CuMg5 (10-10) (P-62m), slab thickness = 4.6 Å; TM (remark: doubtful); average DOS within approximately ±0.2 eV of the Fermi level 0.510 states/eV per atom
ScBN2 (001) (C2/m), slab thickness = 4.9 Å; rev-vdW-DF2 (remark: doubtful: it includes the strain energy of another functional's geometry); surface energy γ 0.71 J/m²
Ag2InAsTe4 (I-4), Bi substituting for As, 1 in 4; r2SCAN; a-axis length 6.585 Å; unit-cell edge length c 12.72 Å; average of the 4 shortest interatomic distances from the doping site 3.027 Å; ΔV_atom/V_atom 1.607 %
CsMgZn3P3 (Pmm2); HSE06; directionally averaged hole effective mass (harmonic mean) 0.439 m0
AlCo3 (11-20) (P-6m2), slab thickness = 3.8 Å; PBEsol; net magnetization 1.15 Bohr magnetons per atom
FeNaO6I (P312); HISS; conduction-band effective mass 1.84 m0
BiAu2Pd2, (100)-oriented film, roughly 14 angstroms thick, using the ordered phase's crystallographic axes; PBEsol; a-axis length 3.503 Å; b-axis lattice constant 7.231 Å; mean NN distance 2.724 Å; thickness d from the bottommost to the topmost atom 12.86 Å
Mg3Sn2ZnO6 (Pm), F substituting for O (next to 1 Mg and 3 Sn), 1 in 24; LDA (remark: doubtful: it includes the strain energy of another functional's geometry); ΔE_sub 0.00 eV